Simulation summary

Crystal	Functional	Remark	Enthalpic barrier at 298 K from infinitely separated reactants along the singlet reaction path [kJ/mol]
silylation channel of the gas-phase GaF3 + SiH2Cl2 reaction leading to Ga(SiHCl2)F2 + HF	PW6B95-D3(BJ)//ωB97X-D3(BJ)	not checked against measurements	130.6